Q: What does r2SCAN+rVV10//rev-vdW-DF2 give for the reaction Ir(Cp)* + O* → Ir* + cyclo[CH(O)CHCHCHCH]* on Ir(100) (remark: the same calculation in rev-vdW-DF2 missed its lab check; the saddle is only one stage's, and another may be higher; DFT didn't follow the whole path; the saddle is mainly another motion than the bond's breaking)?
A: The activation energy Ea (reference: reactants adsorbed separately) is 1.98 eV.

Task: estimate the rev-vdW-DF2 result for the reaction Al(N(CH3)2)2* + NiCl2* → Al(N(CH3)2)2Cl* + NiCl* on Al-terminated Ni2Al3(10-11) (remark: this method missed its lab check).
Answer: activation energy Ea (reference: reactants adsorbed separately) 0.57 eV

Task: estimate the RPBE//rev-vdW-DF2 result for HN(CH₃)₂ formation on Al/Ru-terminated RuAl(110) via Al(N(CH₃)₂) + H → Al + HN(CH₃)₂ (all species adsorbed) (remark: the saddle is only one stage's, and another may be higher; DFT didn't follow the whole path).
Answer: activation energy Ea (reference: reactants adsorbed separately) 1.62 eV

Task: estimate the rev-vdW-DF2 result for the reaction Zr(N(CH3)2)4* + H* → Zr(N(CH3)2)3* + HN(CH3)2* on Al-terminated D023-ZrAl3(110) (remark: this method missed its lab check).
Answer: activation energy Ea (reference: reactants adsorbed separately) 1.24 eV